Computed values

| crystal | symmetry | theory | remark | result |
|---|---|---|---|---|
| triclinic AlSrSi5O2N7 | P1, no. 1 | r2SCAN meta-GGA | signs depend on the cell's orientation | Pockels coefficient (r51) 0.35 pm/V; Pockels coefficient (r13) 0.34 pm/V; Pockels coefficient (r21) 0.28 pm/V; Pockels coefficient (r41) 0.21 pm/V; Pockels coefficient (r53) 0.16 pm/V; Pockels coefficient (r43) -0.13 pm/V |
| triclinic Y5Lu3O12 | P1, no. 1 | r2SCAN meta-GGA | signs depend on the cell's orientation | Pockels coefficient (r32) 0.16 pm/V; Pockels coefficient (r11) -0.12 pm/V; Pockels coefficient (r43) 0.08 pm/V; Pockels coefficient (r13) -0.08 pm/V; Pockels coefficient (r31) 0.07 pm/V; Pockels coefficient (r62) 0.06 pm/V |